DFT results

crystal; space group; system; functional; remark; result
B1 Pt3 Sr1; P4mm; on the lattice of CaPt3B; GGA-PBEsol; -; "DOS within ~0.2 eV of E_F 0.342 states/eV per atom; G_H 56.87 GPa; VRH Young's modulus 156.4 GPa; stiffness matrix element C11 279.1 GPa; stiffness matrix element C12 176.3 GPa; stiffness matrix element C13 170.2 GPa"
Ce1 Mg4 Nd1 Si4; I4/mmm; -; PBEsol+SOC; -; "DOS within ~0.2 eV of E_F 1.352 states/eV per atom; maximum local spin moment 3.034 μB; maximum absolute m_orb over all atomic sites 2.083 μB"
Ge2 La2 Mg1 Zn1; Immm; -; SOGGA; -; DOS within ~0.2 eV of E_F 0.554 states/eV per atom
cobalt digermanide (CoGe2); C2/m; +2% biaxial strain in the (001) plane; GGA-PBEsol; -; "DOS within ~0.2 eV of E_F 0.522 states/eV per atom; energy difference ΔE with respect to the unstrained lattice 7.986 meV per atom; average of the two in-plane principal stresses (tension taken as positive) 4.274 GPa"
C3 Ge2 Sn5; P3m1; -; WC; -; DOS within ~0.2 eV of E_F 0.165 states/eV per atom
Zr2Ag5; I4/mmm; -; AM05; -; DOS within ~0.2 eV of E_F 0.454 states/eV per atom
Ag1 Cl3 K1; R-3c; +1.6% biaxial strain in the (0001) plane; HSE06 hybrid DFT; doubtful: the run may have ended in a false, metastable or unconverged electronic or spin state; DOS within ~0.2 eV of E_F 0.225 states/eV per atom
Bi1 S1 Sc2; R-3m; -; GGA-PBEsol; -; "DOS within ~0.2 eV of E_F 0.614 states/eV per atom; mean magnitude of the group velocity on the Fermi surface 3.922 10⁵ m/s; G_H 39.09 GPa; VRH Young's modulus 101.5 GPa; stiffness matrix element C11 122.5 GPa; stiffness matrix element C12 48.46 GPa"
Co2 Mg3 Y2; Cmmm; +3.6% shear strain between [100] and [010]; GGA-PBEsol; -; "DOS within ~0.2 eV of E_F 0.737 states/eV per atom; energy difference ΔE with respect to the unstrained lattice 2.901 meV per atom; shear stress 1.219 GPa"
carbon disulphide (CS2); P6_3/mmc; at 1.5 GPa; rVV10; -; "DOS within ~0.2 eV of E_F 0.701 states/eV per atom; enthalpy difference with respect to the Pnma structure 1415 meV per atom"
Pt1 S3 Se1 Ta1; P3m1; -; r2SCAN+rVV10+SOC; -; DOS within ~0.2 eV of E_F 0.343 states/eV per atom
Mo1 O3 Zn1; R3c; -; mTASK; -; DOS within ~0.2 eV of E_F 0.491 states/eV per atom
ordered TiP0.5Sb0.5; P6_3/mmc; +1% uniaxial strain along [11-20]; HSE12s; -; "DOS within ~0.2 eV of E_F 0.285 states/eV per atom; energy difference ΔE with respect to the unstrained lattice 0.799 meV per atom; longitudinal stress in uniaxial tension (+) or compression (−) 1.488 GPa"
Ga2 Zr3; P4/mbm; -; DFT-LDA; -; DOS within ~0.2 eV of E_F 1.128 states/eV per atom
iridium trioxide (IrO3); R-3c; -1% biaxial strain in the (11-20) plane; DFT-LDA; -; DOS within ~0.2 eV of E_F 0.464 states/eV per atom
Hg1 Pb2 Se1 Te2; I4/mmm; -; AM05; -; DOS within ~0.2 eV of E_F 0.233 states/eV per atom
Cd3 Ga1 Sn4 Sr2; P-4m2; -; GGA-PBEsol; doubtful; DOS within ~0.2 eV of E_F 0.270 states/eV per atom
rocksalt gallium(II) telluride; Fm-3m; -0.75% uniaxial strain along [001]; GGA-PBEsol; -; "DOS within ~0.2 eV of E_F 0.388 states/eV per atom; mean magnitude of the group velocity on the Fermi surface 11.72 10⁵ m/s; energy difference ΔE with respect to the unstrained lattice 0.314 meV per atom; longitudinal stress in uniaxial tension (+) or compression (−) -0.576 GPa"
Al1 Cu1 La1; P-6m2; -; GGA-PBEsol; -; "DOS within ~0.2 eV of E_F 1.042 states/eV per atom; mean magnitude of the group velocity on the Fermi surface 2.885 10⁵ m/s"
Cu1 Ni1 Ti4; P4/mmm; at 4 GPa; HISS; -; DOS within ~0.2 eV of E_F 0.463 states/eV per atom
Ag3 Au2 Ca2; C2/m; -; GGA-PBEsol; -; DOS within ~0.2 eV of E_F 0.303 states/eV per atom
Al2 Co1 Ru1; P4/mmm; on the lattice of FeCoAl2; GGA-PBEsol; -; "DOS within ~0.2 eV of E_F 0.585 states/eV per atom; mean magnitude of the group velocity on the Fermi surface 4.265 10⁵ m/s; maximum local spin moment 0.000 μB"
Bi2 La1 Y1; P4/mmm; -; DFT-LDA; -; DOS within ~0.2 eV of E_F 0.140 states/eV per atom
InB3N2As2; Cm; at 3 GPa; OFR2; -; DOS within ~0.2 eV of E_F 0.203 states/eV per atom